When gaseous CoF(CO) (name: carbonylfluorocobalt) is calculated with binary-encounter-Bethe (BEB) theory on Hartree-Fock orbitals with an ωB97M-V threshold (remark: not checked against measurements; Hartree-Fock's electronic state may differ from DFT's), the 70 eV total electron ionisation (EI) cross-section is 5.82 Å², the 100 eV total electron ionisation (EI) cross-section is 6.20 Å², the 200 eV total electron ionisation (EI) cross-section is 5.74 Å², the 500 eV total electron ionisation (EI) cross-section is 3.89 Å² and the 1000 eV total electron ionisation (EI) cross-section is 2.52 Å².

We ran binary-encounter-Bethe (BEB) theory on Hartree-Fock orbitals with an ωB97M-V threshold on gaseous SbHF (name: fluorohydridoantimony) (remark: not checked against measurements) and found that its 70 eV total electron ionisation (EI) cross-section is 5.52 Å², its 100 eV total electron ionisation (EI) cross-section is 5.30 Å², its 200 eV total electron ionisation (EI) cross-section is 4.18 Å², its 500 eV total electron ionisation (EI) cross-section is 2.47 Å² and its 1000 eV total electron ionisation (EI) cross-section is 1.50 Å².

When gaseous InMeF(dmp) (name: (3-dimethylaminopropyl)fluoro(methyl)indium) is calculated with binary-encounter-Bethe (BEB) theory on Hartree-Fock orbitals with an ωB97M-V threshold (remark: not checked against measurements), the 70 eV total electron ionisation (EI) cross-section is 22.0 Å², the 100 eV total electron ionisation (EI) cross-section is 21.9 Å², the 200 eV total electron ionisation (EI) cross-section is 18.1 Å², the 500 eV total electron ionisation (EI) cross-section is 11.0 Å² and the 1000 eV total electron ionisation (EI) cross-section is 6.76 Å².

When gaseous PI2 (name: phosphorus diiodide) is calculated with binary-encounter-Bethe (BEB) theory on Hartree-Fock orbitals with an ωB97M-V threshold (remark: not checked against measurements), the 70 eV total electron ionisation (EI) cross-section is 13.7 Å², the 100 eV total electron ionisation (EI) cross-section is 12.4 Å², the 200 eV total electron ionisation (EI) cross-section is 8.95 Å², the 500 eV total electron ionisation (EI) cross-section is 4.87 Å² and the 1000 eV total electron ionisation (EI) cross-section is 2.86 Å².

We ran binary-encounter-Bethe (BEB) theory on Hartree-Fock orbitals with an ωB97M-V threshold on gaseous SnH2I (name: dihydridoiodotin) (remark: not checked against measurements) and found that its 70 eV total electron ionisation (EI) cross-section is 10.2 Å², its 100 eV total electron ionisation (EI) cross-section is 9.18 Å², its 200 eV total electron ionisation (EI) cross-section is 6.53 Å², its 500 eV total electron ionisation (EI) cross-section is 3.53 Å² and its 1000 eV total electron ionisation (EI) cross-section is 2.06 Å².

We ran binary-encounter-Bethe (BEB) theory on Hartree-Fock orbitals with an ωB97M-V threshold on gaseous Rh(SiH3)(CO)4 (name: tetracarbonyl(silyl)rhodium) (remark: not checked against measurements; Hartree-Fock's electronic state may differ from DFT's) and found that its 70 eV total electron ionisation (EI) cross-section is 18.5 Å², its 100 eV total electron ionisation (EI) cross-section is 18.7 Å², its 200 eV total electron ionisation (EI) cross-section is 15.8 Å², its 500 eV total electron ionisation (EI) cross-section is 9.72 Å² and its 1000 eV total electron ionisation (EI) cross-section is 6.01 Å².

When gaseous WHF3 (name: trifluorohydridotungsten) is calculated with binary-encounter-Bethe (BEB) theory on Hartree-Fock orbitals with an ωB97M-V threshold (remark: not checked against measurements; Hartree-Fock's electronic state may differ from DFT's), the 70 eV total electron ionisation (EI) cross-section is 7.12 Å², the 100 eV total electron ionisation (EI) cross-section is 7.48 Å², the 200 eV total electron ionisation (EI) cross-section is 6.70 Å², the 500 eV total electron ionisation (EI) cross-section is 4.36 Å² and the 1000 eV total electron ionisation (EI) cross-section is 2.76 Å².

We ran binary-encounter-Bethe (BEB) theory on Hartree-Fock orbitals with an ωB97M-V threshold on gaseous FeS (name: iron monosulfide) (remark: not checked against measurements; Hartree-Fock's electronic state may differ from DFT's) and found that its 70 eV total electron ionisation (EI) cross-section is 6.84 Å², its 100 eV total electron ionisation (EI) cross-section is 6.51 Å², its 200 eV total electron ionisation (EI) cross-section is 5.16 Å², its 500 eV total electron ionisation (EI) cross-section is 3.13 Å² and its 1000 eV total electron ionisation (EI) cross-section is 1.95 Å².

We ran binary-encounter-Bethe (BEB) theory on Hartree-Fock orbitals with an ωB97M-V threshold on gaseous SiFBr2 (name: dibromofluorosilyl radical) (remark: not checked against measurements) and found that its 70 eV total electron ionisation (EI) cross-section is 10.9 Å², its 100 eV total electron ionisation (EI) cross-section is 10.5 Å², its 200 eV total electron ionisation (EI) cross-section is 8.12 Å², its 500 eV total electron ionisation (EI) cross-section is 4.70 Å² and its 1000 eV total electron ionisation (EI) cross-section is 2.83 Å².

We ran binary-encounter-Bethe (BEB) theory on Hartree-Fock orbitals with an ωB97M-V threshold on gaseous CuCl(NH2) (name: amidochlorocopper) (remark: not checked against measurements; its ionization threshold is unsure; Hartree-Fock's electronic state may differ from DFT's) and found that its 70 eV total electron ionisation (EI) cross-section is 8.45 Å², its 100 eV total electron ionisation (EI) cross-section is 8.56 Å², its 200 eV total electron ionisation (EI) cross-section is 7.44 Å², its 500 eV total electron ionisation (EI) cross-section is 4.86 Å² and its 1000 eV total electron ionisation (EI) cross-section is 3.11 Å².

When gaseous CH2Cl (name: chloromethyl radical) is calculated with binary-encounter-Bethe (BEB) theory on Hartree-Fock orbitals with an ωB97M-V threshold (remark: not checked against measurements), the 70 eV total electron ionisation (EI) cross-section is 5.88 Å², the 100 eV total electron ionisation (EI) cross-section is 5.67 Å², the 200 eV total electron ionisation (EI) cross-section is 4.42 Å², the 500 eV total electron ionisation (EI) cross-section is 2.55 Å² and the 1000 eV total electron ionisation (EI) cross-section is 1.53 Å².

We ran binary-encounter-Bethe (BEB) theory on Hartree-Fock orbitals with an ωB97M-V threshold on gaseous TeH(tBu) (name: (tert-butyl)hydridotellurium) (remark: not checked against measurements) and found that its 70 eV total electron ionisation (EI) cross-section is 16.2 Å², its 100 eV total electron ionisation (EI) cross-section is 15.4 Å², its 200 eV total electron ionisation (EI) cross-section is 11.7 Å², its 500 eV total electron ionisation (EI) cross-section is 6.69 Å² and its 1000 eV total electron ionisation (EI) cross-section is 4.00 Å².

When gaseous CHFBr (name: bromofluoromethyl radical) is calculated with binary-encounter-Bethe (BEB) theory on Hartree-Fock orbitals with an ωB97M-V threshold (remark: not checked against measurements), the 70 eV total electron ionisation (EI) cross-section is 6.68 Å², the 100 eV total electron ionisation (EI) cross-section is 6.59 Å², the 200 eV total electron ionisation (EI) cross-section is 5.34 Å², the 500 eV total electron ionisation (EI) cross-section is 3.20 Å² and the 1000 eV total electron ionisation (EI) cross-section is 1.96 Å².

We ran binary-encounter-Bethe (BEB) theory on Hartree-Fock orbitals with an ωB97M-V threshold on gaseous SiBrI3 (name: bromotriiodosilane) (remark: not checked against measurements) and found that its 70 eV total electron ionisation (EI) cross-section is 21.1 Å², its 100 eV total electron ionisation (EI) cross-section is 19.4 Å², its 200 eV total electron ionisation (EI) cross-section is 14.1 Å², its 500 eV total electron ionisation (EI) cross-section is 7.74 Å² and its 1000 eV total electron ionisation (EI) cross-section is 4.56 Å².

We ran binary-encounter-Bethe (BEB) theory on Hartree-Fock orbitals with an ωB97M-V threshold on gaseous VO(NH2) (name: amidooxovanadium) (remark: not checked against measurements; its ionization threshold is unsure; Hartree-Fock's electronic state may differ from DFT's) and found that its 70 eV total electron ionisation (EI) cross-section is 7.68 Å², its 100 eV total electron ionisation (EI) cross-section is 7.71 Å², its 200 eV total electron ionisation (EI) cross-section is 6.50 Å², its 500 eV total electron ionisation (EI) cross-section is 4.03 Å² and its 1000 eV total electron ionisation (EI) cross-section is 2.51 Å².

When gaseous InCl2(NSi2H6) (name: dichloro(disilylamido)indium) is calculated with binary-encounter-Bethe (BEB) theory on Hartree-Fock orbitals with an ωB97M-V threshold (remark: not checked against measurements), the 70 eV total electron ionisation (EI) cross-section is 18.9 Å², the 100 eV total electron ionisation (EI) cross-section is 18.2 Å², the 200 eV total electron ionisation (EI) cross-section is 14.3 Å², the 500 eV total electron ionisation (EI) cross-section is 8.41 Å² and the 1000 eV total electron ionisation (EI) cross-section is 5.11 Å².

When gaseous GeH3(NMe2) (name: (dimethylamino)germane) is calculated with binary-encounter-Bethe (BEB) theory on Hartree-Fock orbitals with an ωB97M-V threshold (remark: not checked against measurements), the 70 eV total electron ionisation (EI) cross-section is 12.3 Å², the 100 eV total electron ionisation (EI) cross-section is 11.8 Å², the 200 eV total electron ionisation (EI) cross-section is 9.19 Å², the 500 eV total electron ionisation (EI) cross-section is 5.30 Å² and the 1000 eV total electron ionisation (EI) cross-section is 3.19 Å².

We ran binary-encounter-Bethe (BEB) theory on Hartree-Fock orbitals with an ωB97M-V threshold on gaseous MoOClI (name: chloroiodooxomolybdenum) (remark: not checked against measurements; its ionization threshold is unsure; Hartree-Fock's electronic state may differ from DFT's) and found that its 70 eV total electron ionisation (EI) cross-section is 12.9 Å², its 100 eV total electron ionisation (EI) cross-section is 12.4 Å², its 200 eV total electron ionisation (EI) cross-section is 9.71 Å², its 500 eV total electron ionisation (EI) cross-section is 5.67 Å² and its 1000 eV total electron ionisation (EI) cross-section is 3.43 Å².

We ran binary-encounter-Bethe (BEB) theory on Hartree-Fock orbitals with an ωB97M-V threshold on gaseous AlH2(SiH3) (name: dihydrido(silyl)aluminium) (remark: not checked against measurements) and found that its 70 eV total electron ionisation (EI) cross-section is 8.62 Å², its 100 eV total electron ionisation (EI) cross-section is 7.85 Å², its 200 eV total electron ionisation (EI) cross-section is 5.66 Å², its 500 eV total electron ionisation (EI) cross-section is 3.08 Å² and its 1000 eV total electron ionisation (EI) cross-section is 1.81 Å².

When gaseous NiCl2(SMe2) (name: dichloro(dimethyl sulfide)nickel) is calculated with binary-encounter-Bethe (BEB) theory on Hartree-Fock orbitals with an ωB97M-V threshold (remark: not checked against measurements; its ionization threshold is unsure; Hartree-Fock's electronic state may differ from DFT's), the 70 eV total electron ionisation (EI) cross-section is 17.4 Å², the 100 eV total electron ionisation (EI) cross-section is 17.0 Å², the 200 eV total electron ionisation (EI) cross-section is 13.6 Å², the 500 eV total electron ionisation (EI) cross-section is 8.20 Å² and the 1000 eV total electron ionisation (EI) cross-section is 5.04 Å².

We ran binary-encounter-Bethe (BEB) theory on Hartree-Fock orbitals with an ωB97M-V threshold on gaseous Fe(OAc)2 (name: bis(acetato)iron) (remark: not checked against measurements; Hartree-Fock's electronic state may differ from DFT's) and found that its 70 eV total electron ionisation (EI) cross-section is 15.4 Å², its 100 eV total electron ionisation (EI) cross-section is 15.9 Å², its 200 eV total electron ionisation (EI) cross-section is 13.9 Å², its 500 eV total electron ionisation (EI) cross-section is 8.85 Å² and its 1000 eV total electron ionisation (EI) cross-section is 5.56 Å².

We ran binary-encounter-Bethe (BEB) theory on Hartree-Fock orbitals with an ωB97M-V threshold on gaseous PH (name: phosphorus monohydride) (remark: not checked against measurements) and found that its 70 eV total electron ionisation (EI) cross-section is 4.29 Å², its 100 eV total electron ionisation (EI) cross-section is 3.92 Å², its 200 eV total electron ionisation (EI) cross-section is 2.83 Å², its 500 eV total electron ionisation (EI) cross-section is 1.54 Å² and its 1000 eV total electron ionisation (EI) cross-section is 0.908 Å².

When gaseous MoO2(NH2) (name: amidodioxomolybdenum) is calculated with binary-encounter-Bethe (BEB) theory on Hartree-Fock orbitals with an ωB97M-V threshold (remark: not checked against measurements; Hartree-Fock's electronic state may differ from DFT's), the 70 eV total electron ionisation (EI) cross-section is 8.74 Å², the 100 eV total electron ionisation (EI) cross-section is 8.90 Å², the 200 eV total electron ionisation (EI) cross-section is 7.59 Å², the 500 eV total electron ionisation (EI) cross-section is 4.72 Å² and the 1000 eV total electron ionisation (EI) cross-section is 2.93 Å².

We ran binary-encounter-Bethe (BEB) theory on Hartree-Fock orbitals with an ωB97M-V threshold on gaseous MoH5 (name: molybdenum pentahydride) (remark: not checked against measurements; Hartree-Fock's electronic state may differ from DFT's) and found that its 70 eV total electron ionisation (EI) cross-section is 7.54 Å², its 100 eV total electron ionisation (EI) cross-section is 7.19 Å², its 200 eV total electron ionisation (EI) cross-section is 5.58 Å², its 500 eV total electron ionisation (EI) cross-section is 3.23 Å² and its 1000 eV total electron ionisation (EI) cross-section is 1.95 Å².

When gaseous AlMe3(C2H4) (name: (ethylene)trimethylaluminium) is calculated with binary-encounter-Bethe (BEB) theory on Hartree-Fock orbitals with an ωB97M-V threshold (remark: not checked against measurements), the 70 eV total electron ionisation (EI) cross-section is 17.7 Å², the 100 eV total electron ionisation (EI) cross-section is 17.0 Å², the 200 eV total electron ionisation (EI) cross-section is 13.1 Å², the 500 eV total electron ionisation (EI) cross-section is 7.52 Å² and the 1000 eV total electron ionisation (EI) cross-section is 4.52 Å².

We ran binary-encounter-Bethe (BEB) theory on Hartree-Fock orbitals with an ωB97M-V threshold on gaseous As(OMe) (name: methoxoarsenic) (remark: not checked against measurements) and found that its 70 eV total electron ionisation (EI) cross-section is 7.99 Å², its 100 eV total electron ionisation (EI) cross-section is 7.72 Å², its 200 eV total electron ionisation (EI) cross-section is 6.09 Å², its 500 eV total electron ionisation (EI) cross-section is 3.56 Å² and its 1000 eV total electron ionisation (EI) cross-section is 2.15 Å².

When gaseous AsH2(OtBu) (name: (tert-butoxy)arsine) is calculated with binary-encounter-Bethe (BEB) theory on Hartree-Fock orbitals with an ωB97M-V threshold (remark: not checked against measurements), the 70 eV total electron ionisation (EI) cross-section is 16.0 Å², the 100 eV total electron ionisation (EI) cross-section is 15.6 Å², the 200 eV total electron ionisation (EI) cross-section is 12.4 Å², the 500 eV total electron ionisation (EI) cross-section is 7.27 Å² and the 1000 eV total electron ionisation (EI) cross-section is 4.40 Å².

We ran binary-encounter-Bethe (BEB) theory on Hartree-Fock orbitals with an ωB97M-V threshold on gaseous Pt(C2H4)(CO)2 (name: dicarbonyl(ethylene)platinum) (remark: not checked against measurements; Hartree-Fock's electronic state may differ from DFT's) and found that its 70 eV total electron ionisation (EI) cross-section is 15.7 Å², its 100 eV total electron ionisation (EI) cross-section is 15.7 Å², its 200 eV total electron ionisation (EI) cross-section is 13.0 Å², its 500 eV total electron ionisation (EI) cross-section is 7.95 Å² and its 1000 eV total electron ionisation (EI) cross-section is 4.89 Å².

We ran binary-encounter-Bethe (BEB) theory on Hartree-Fock orbitals with an ωB97M-V threshold on gaseous Hf(iPr)(OMe)3 (name: isopropyltrimethoxohafnium) (remark: not checked against measurements; Hartree-Fock's electronic state may differ from DFT's) and found that its 70 eV total electron ionisation (EI) cross-section is 25.0 Å², its 100 eV total electron ionisation (EI) cross-section is 24.7 Å², its 200 eV total electron ionisation (EI) cross-section is 20.1 Å², its 500 eV total electron ionisation (EI) cross-section is 12.1 Å² and its 1000 eV total electron ionisation (EI) cross-section is 7.37 Å².

We ran binary-encounter-Bethe (BEB) theory on Hartree-Fock orbitals with an ωB97M-V threshold on gaseous ZnCl(OtBu) (name: (tert-butoxo)chlorozinc) (remark: not checked against measurements) and found that its 70 eV total electron ionisation (EI) cross-section is 17.1 Å², its 100 eV total electron ionisation (EI) cross-section is 17.0 Å², its 200 eV total electron ionisation (EI) cross-section is 14.0 Å², its 500 eV total electron ionisation (EI) cross-section is 8.58 Å² and its 1000 eV total electron ionisation (EI) cross-section is 5.33 Å².

When gaseous Ru(dmbd)(CO)3 (name: tricarbonyl(2,3-dimethylbutadiene)ruthenium) is calculated with binary-encounter-Bethe (BEB) theory on Hartree-Fock orbitals with an ωB97M-V threshold (remark: not checked against measurements; Hartree-Fock's electronic state may differ from DFT's), the 70 eV total electron ionisation (EI) cross-section is 26.1 Å², the 100 eV total electron ionisation (EI) cross-section is 26.1 Å², the 200 eV total electron ionisation (EI) cross-section is 21.5 Å², the 500 eV total electron ionisation (EI) cross-section is 13.1 Å² and the 1000 eV total electron ionisation (EI) cross-section is 8.02 Å².

We ran binary-encounter-Bethe (BEB) theory on Hartree-Fock orbitals with an ωB97M-V threshold on gaseous PBr3 (name: phosphorus tribromide) (remark: not checked against measurements) and found that its 70 eV total electron ionisation (EI) cross-section is 14.6 Å², its 100 eV total electron ionisation (EI) cross-section is 13.6 Å², its 200 eV total electron ionisation (EI) cross-section is 10.2 Å², its 500 eV total electron ionisation (EI) cross-section is 5.69 Å² and its 1000 eV total electron ionisation (EI) cross-section is 3.38 Å².